Calculations on Al(N(CH3)2)(Cp)* → Al(Cp)* + N(CH3)2* on Al/Sc-terminated Al3Sc(111) with harmonic transition-state theory on rev-vdW-DF2 (remark: this method missed its lab check on barriers) yield a lg(k_fwd/s⁻¹) at 200 °C of 6.1, a lg(k_fwd/s⁻¹) at 300 °C of 7.5, a lg(k_fwd/s⁻¹) at 400 °C of 8.4 and a log10 of the reverse rate coefficient in s⁻¹ per surface site at 300 °C, for unit coverages of the reacting species of 9.0.

Calculations on CCHCHCHCHC* → 2 CHCHC* on Si-terminated Mo3Si(110) with harmonic transition-state theory on optB88-vdW//rev-vdW-DF2 (remark: the same calculation in rev-vdW-DF2 missed its lab check on barriers) yield a lg(k_fwd/s⁻¹) at 200 °C of 2.2, a lg(k_fwd/s⁻¹) at 300 °C of 4.1, a lg(k_fwd/s⁻¹) at 400 °C of 5.5 and a log10 of the reverse rate coefficient in s⁻¹ per surface site at 300 °C, for unit coverages of the reacting species of -2.2.

Calculations on the reaction Mo(C6H6)* → Mo(cyclo[CCHCHCHCHCH])* + H* on Si-terminated tetragonal MoSi2(112) precovered with 9.7 Si per nm² (1.24 nm² cell) with harmonic transition-state theory on RPBE//rev-vdW-DF2 (remark: the surface itself rearranges; the layer rearranges into a lower form than its reference; the layer has a lower arrangement that the search missed; the barrier may be far too high, as the path may not begin at the reactant's lowest pose; counts from the reactant's rearranged layer; the top may be too high, as its layer is in a higher form than the reactant's; the barrier may be too low, as DFT didn't follow the whole path) yield a lg(k_fwd/s⁻¹) at 200 °C of -1.0, a lg(k_fwd/s⁻¹) at 300 °C of 1.7, a lg(k_fwd/s⁻¹) at 400 °C of 3.6 and a log10 of the reverse rate coefficient in s⁻¹ per surface site at 300 °C, for unit coverages of the reacting species of 1.2.

Calculations on C2H5(ads) → CH3(ads) + CH2(ads) on Si-terminated t-WSi2(112) with harmonic transition-state theory on rev-vdW-DF2 (remark: this method missed its lab check on barriers) yield a lg(k_fwd/s⁻¹) at 200 °C of -13.1, a lg(k_fwd/s⁻¹) at 300 °C of -8.6 and a lg(k_fwd/s⁻¹) at 400 °C of -5.4.

With harmonic transition-state theory on optB88-vdW//rev-vdW-DF2, we obtain for Mo(NH3)(PF3)_ads → Mo(PF3)_ads + NH3_ads on Mo2N(001) (β phase, Mo/N surface termination) (remark: the same calculation in rev-vdW-DF2 missed its lab check on barriers) a lg(k_fwd/s⁻¹) at 200 °C of 8.5, a lg(k_fwd/s⁻¹) at 300 °C of 9.2 and a lg(k_fwd/s⁻¹) at 400 °C of 9.7.

With harmonic transition-state theory on optB88-vdW//rev-vdW-DF2, we obtain for the elementary step *CH3C(O)2CHC(CH3)O → *acac + *O over Rh(111) (acac: acetylacetonate) (remark: the same calculation in rev-vdW-DF2 missed its lab check on barriers) a lg(k_fwd/s⁻¹) at 200 °C of 10.8, a lg(k_fwd/s⁻¹) at 300 °C of 11.0, a lg(k_fwd/s⁻¹) at 400 °C of 11.2 and a log10 of the reverse rate coefficient in s⁻¹ per surface site at 300 °C, for unit coverages of the reacting species of 3.5.

Calculations on the elementary step CCO* + * → C2* + O* on Pt(111) with harmonic transition-state theory on RPBE//rev-vdW-DF2 yield a lg(k_fwd/s⁻¹) at 200 °C of -32.3, a lg(k_fwd/s⁻¹) at 300 °C of -24.6, a lg(k_fwd/s⁻¹) at 400 °C of -19.1 and a log10 of the reverse rate coefficient in s⁻¹ per surface site at 300 °C, for unit coverages of the reacting species of 0.4.

Calculations on the reaction Ta(N(CH3)2)4* → Ta(N(CH3)2)3* + N(CH3)2* on N-terminated ε-TaN(10-11) with harmonic transition-state theory on rev-vdW-DF2 (remark: this method missed its lab check on barriers) yield a lg(k_fwd/s⁻¹) at 200 °C of 12.6, a lg(k_fwd/s⁻¹) at 300 °C of 12.6, a lg(k_fwd/s⁻¹) at 400 °C of 12.7 and a log10 of the reverse rate coefficient in s⁻¹ per surface site at 300 °C, for unit coverages of the reacting species of -4.0.

With harmonic transition-state theory on RPBE//rev-vdW-DF2, we obtain for Ir(CH2CHCH2)2(CH2CHCH)* → Ir(CH2CHCH2)2* + CH2CHCH* on Si-terminated IrSi(011) (b < a < c) a lg(k_fwd/s⁻¹) at 200 °C of 0.5, a lg(k_fwd/s⁻¹) at 300 °C of 2.4, a lg(k_fwd/s⁻¹) at 400 °C of 3.7 and a log10 of the reverse rate coefficient in s⁻¹ per surface site at 300 °C, for unit coverages of the reacting species of -2.3.

With harmonic transition-state theory on rev-vdW-DF2, we obtain for SiI2OC(CH3)(CHC(CH3)(O))(a) → acac(a) + SiI2(a) on NiSi (111) with Ni/Si termination (acac: acetylacetonate) (remark: this method missed its lab check on barriers) a lg(k_fwd/s⁻¹) at 200 °C of 5.5, a lg(k_fwd/s⁻¹) at 300 °C of 6.9 and a lg(k_fwd/s⁻¹) at 400 °C of 8.0.

Calculations on SiH3Cl(ads) → SiH2Cl(ads) + H(ads) on TiSi(210) (Si termination, b < c < a setting) with harmonic transition-state theory on optB88-vdW//rev-vdW-DF2 (remark: the same calculation in rev-vdW-DF2 missed its lab check on barriers) yield a lg(k_fwd/s⁻¹) at 200 °C of 12.4, a lg(k_fwd/s⁻¹) at 300 °C of 12.6, a lg(k_fwd/s⁻¹) at 400 °C of 12.8, a log10 of the reverse rate coefficient in s⁻¹ per surface site at 300 °C, for unit coverages of the reacting species of 12.0 and a log10 γ at 300 °C, γ = reaction probability per gas-surface collision of 0.0.

With harmonic transition-state theory on rev-vdW-DF2, we obtain for the reaction Ru(PhEt)(chd)* → Ru(cyclo[CH2CHCHCHCHCH])(PhEt)* + H* on Ru(0001) precovered with 5.0 O per nm² (1.59 nm² cell, PhEt: ethylbenzene, chd: 1,3-cyclohexadiene) (remark: this method missed its lab check on clean surfaces' barriers; may be too fast, as any rise to the separated fragments isn't counted) a lg(k_fwd/s⁻¹) at 200 °C of -1.2, a lg(k_fwd/s⁻¹) at 300 °C of 1.3 and a lg(k_fwd/s⁻¹) at 400 °C of 3.1.

Calculations on the reaction Co(Cp)* → Co* + (Cp)* on Co/Si-terminated CoSi2(110) with harmonic transition-state theory on rev-vdW-DF2 (remark: this method missed its lab check on barriers) yield a lg(k_fwd/s⁻¹) at 200 °C of 10.0, a lg(k_fwd/s⁻¹) at 300 °C of 10.7, a lg(k_fwd/s⁻¹) at 400 °C of 11.2 and a log10 of the reverse rate coefficient in s⁻¹ per surface site at 300 °C, for unit coverages of the reacting species of 7.7.

With harmonic transition-state theory on r²SCAN+rVV10//rev-vdW-DF2, we obtain for the reaction CH3CC* + O* → CH2CC* + OH* on the Mo(110) surface (remark: the same calculation in rev-vdW-DF2 missed its lab check on barriers) a log10 of the forward rate constant in s⁻¹ at 200 °C, per site at unit coverages of -4.9, a log10 of the forward rate constant in s⁻¹ at 300 °C, per site at unit coverages of -1.8, a log10 of the forward rate constant in s⁻¹ at 400 °C, per site at unit coverages of 0.4 and a log10 of the reverse rate coefficient in s⁻¹ per surface site at 300 °C, for unit coverages of the reacting species of 9.3.

Calculations on Ti(C2H5)Br3 dissociation into TiBr3 and C2H5 on the Al-terminated (110) surface of γ-TiAl with harmonic transition-state theory on rev-vdW-DF2 (remark: this method missed its lab check on barriers) yield a lg(k_fwd/s⁻¹) at 200 °C of 6.8, a lg(k_fwd/s⁻¹) at 300 °C of 8.0, a lg(k_fwd/s⁻¹) at 400 °C of 8.9 and a log10 of the reverse rate coefficient in s⁻¹ per surface site at 300 °C, for unit coverages of the reacting species of 8.9.

Calculations on the elementary step Ta(C2H4)Cl4* + * → TaCl4* + C2H4* on Al-terminated Al3Ta(110) with harmonic transition-state theory on RPBE//rev-vdW-DF2 yield a lg(k_fwd/s⁻¹) at 200 °C of 7.4, a lg(k_fwd/s⁻¹) at 300 °C of 8.5 and a lg(k_fwd/s⁻¹) at 400 °C of 9.3.